Computed values

r²SCAN run on tetragonal Na2PtF6 (sodium hexafluoroplatinate) (P42/mnm, tetragonal) finished: n-type DOS effective mass = 9.9 m_0, conduction-band effective DOS at 300 K = 7.8e+20 cm⁻³, E_CB2 − E_CB1 = 0.00 eV, hole effective mass mp* = 14 m_0, hole density-of-states effective mass = 19 m_0, Nv at 300 K = 2e+21 cm⁻³
r²SCAN run on LaMg2Cu (Cmcm) finished: N(EF) = 0.53 per eV per atom
r²SCAN run on tetragonal MgCo3Al2 (P4/mmm, tetragonal) finished: Re(ε) at 633 nm = -0.44, imaginary permittivity ε″ at 633 nm = 19
r²SCAN run on tetragonal Sr2In4Ga3Al (P-4m2, tetragonal) finished: formation energy = -0.39 eV per atom
r2SCAN+rVV10 run on cubic SrLa6Te8 (Fm-3m, cubic) finished: PDOS(EF) of strontium 4d orbitals per eV per atom of Sr = 0.10, PDOS(EF) of lanthanum 5d orbitals per eV per atom of La = 0.60, PDOS(EF) of lanthanum 4f orbitals per eV per atom of La = 0.13, PDOS(EF) of tellurium 5s orbitals per eV per atom of Te = 0.002, PDOS(EF) of tellurium 5p orbitals per eV per atom of Te = 0.045
r2SCAN+rVV10 run on Pb2InBr5 (P21/c) finished: formation energy = -0.98 eV per atom
r²SCAN run on LaPd2Ga2 (P4/nmm) finished: first-neighbor distance r(Pd–Ga) = 2.50 Å, first-neighbor distance r(La–Ga) = 3.33 Å
r²SCAN run on rhombohedral Zr6RhIn (R-3, rhombohedral) finished: volume = 21.4 Å^3/atom
r2SCAN+U run on Pu7GeBr12 (R-3) finished: mean energy of the filled germanium 4p states measured from the Fermi level = -1.71 eV, number of 4p electrons per bromine atom in filled states = 5.3, mean energy of the filled bromine 4p states measured from the Fermi level = -5.00 eV
r²SCAN run on Ti2Te2S (P21/m) finished: N(EF) = 0.44 per eV per atom
r²SCAN run on orthorhombic Sr2Zn3Ge (Fmmm, orthorhombic) finished: mean Bader basin volume V_Bader of Sr = 20.3 Å^3, mean Bader basin volume V_Bader of Zn = 25.0 Å^3, mean Bader basin volume V_Bader of Ge = 32.5 Å^3
r²SCAN run on tetragonal MnAl (manganese aluminum) (I41/amd, tetragonal) finished: net magnetic moment μ = 1.50 Bohr magnetons per atom
r2SCAN+rVV10 run on K2Cu2Te5 (Cmcm) finished: absolute value of the nuclear quadrupole coupling constant of copper = 25.8 MHz, highest NQR transition frequency for Cu = 13.3 MHz
r2SCAN+rVV10 run on AuSeO3 (P-1) finished: number of 5d electrons per gold atom in filled states = 9.1, occupied Au 5d band centre relative to the VBM = -3.50 eV, number of 4p electrons per selenium atom in filled states = 2.0, occupied Se 4p band centre relative to the VBM = -6.07 eV, number of 2p electrons per oxygen atom in filled states = 4.7, occupied O 2p band centre relative to the VBM = -4.29 eV
r²SCAN run on tetragonal ScHfCu4 (P4/mmm, tetragonal) finished: C11 = 161 GPa, C12 = 120 GPa, C13 = 99.5 GPa, C33 = 208 GPa, C44 = 59.6 GPa, C66 = 110 GPa
r²SCAN run on tetragonal MgPd14Sb (P4/mmm, tetragonal) finished: interband contribution to ε2 at 0.5 eV = 116, interband contribution to ε2 at 0.75 eV = 67, interband contribution to ε2 at 1 eV = 48, interband contribution to ε2 at 1.25 eV = 36, interband contribution to ε2 at 1.5 eV = 27, interband contribution to ε2 at 2 eV = 19